Computed values

When the band of the O-H stretch of hydrogen-bonded OH bonded to Si (the 3rd highest in wavenumber of 3 such; one mode per cell) at the reacting site before the step O-H* + O-Hf(C5H5)(NMe2)2* → (O)2Hf(C5H5)(NMe2)* + HNMe2 (earlier: HfCp(NMe2)3 binds at O-H and loses NMe2 as HNMe2) on a-SiO2 with 4.1 surface OH sites per nm² (1.5 nm² cell) is calculated with rev-vdW-DF2 (remark: one small patch, and a learned potential made the glass), the bond length averaged over the stretching bonds is 1.011 Å.
We ran r2SCAN+rVV10 on the band of the symmetric C-H stretch of CH3 bonded to N (3 modes per cell) at the reacting site after the step Si-H* + Hf(NEtMe)4 → Si-Hf(NEtMe)3* + HNEtMe on H-terminated Si(111) (one H per surface Si atom) (1.2 nm² cell) (remark: the product may have lower forms) and found that its bond length averaged over the stretching bonds is 1.101 Å and its Cartesian interatomic force constant along the bond is 27.6 eV/Å².